Simulation summary

With PBEsol+DMFT, we obtain for TiGaSi in Cmcm, #63 (+0.8% strain applied along the [010] axis) a largest lasting moment of a d shell in the paramagnet of 0.126 μB, a largest instantaneous moment of a d shell of 1.637 μB and a mass enhancement of the quasiparticles of 1.125.

Calculations on Ba2TiSnS6 in Fm-3m, #225 with PBEsol+DMFT yield a largest lasting moment of a d shell in the paramagnet of 0.059 μB and a largest instantaneous moment of a d shell of 1.454 μB.

With PBEsol+DMFT, we obtain for RuGe in Pm-3m, #221 a largest lasting moment of a d shell in the paramagnet of 0.000 μB, a largest instantaneous moment of a d shell of 1.444 μB and a mass enhancement of the quasiparticles of 1.087.

With PBEsol+DMFT, we obtain for Co3Si in P6_3/mmc, #194 (-2.4% strain applied along the [0001] axis) a largest lasting moment of a d shell in the paramagnet of 0.261 μB, a largest instantaneous moment of a d shell of 1.428 μB and a mass enhancement of the quasiparticles of 1.523.

Calculations on Mo2AlC MAX phase with PBEsol+DMFT yield a largest lasting moment of a d shell in the paramagnet of 0.074 μB, a largest instantaneous moment of a d shell of 1.744 μB and a mass enhancement of the quasiparticles of 1.105.

Calculations on RuMnTe4 in P2/m, #10 with PBEsol+DMFT yield a largest lasting moment of a d shell in the paramagnet of 3.323 μB and a largest instantaneous moment of a d shell of 3.516 μB.

With PBEsol+DMFT, we obtain for K2PdCl4 in P4/mmm a largest lasting moment of a d shell in the paramagnet of 0.011 μB and a largest instantaneous moment of a d shell of 0.806 μB.

Calculations on FeRhF6 in R-3, #148 with PBEsol+DMFT yield a largest lasting moment of a d shell in the paramagnet of 4.818 μB and a largest instantaneous moment of a d shell of 4.836 μB.

Calculations on Ti5Pb in Cmmm, #65 with PBEsol+DMFT yield a largest lasting moment of a d shell in the paramagnet of 0.570 μB, a largest instantaneous moment of a d shell of 1.739 μB and a mass enhancement of the quasiparticles of 1.342.

With PBEsol+DMFT, we obtain for Ti6SeO5 in P-62m (-2% biaxial strain in the (10-10) plane) a largest lasting moment of a d shell in the paramagnet of 0.043 μB and a largest instantaneous moment of a d shell of 1.486 μB.

Calculations on Hf4RhAu in P4/mmm, #123 with PBEsol+DMFT yield a largest lasting moment of a d shell in the paramagnet of 0.072 μB, a largest instantaneous moment of a d shell of 1.221 μB and a mass enhancement of the quasiparticles of 1.033.

With PBEsol+DMFT, we obtain for HfTiSi4C6 in Cm, #8 a largest lasting moment of a d shell in the paramagnet of 0.000 μB and a largest instantaneous moment of a d shell of 1.427 μB.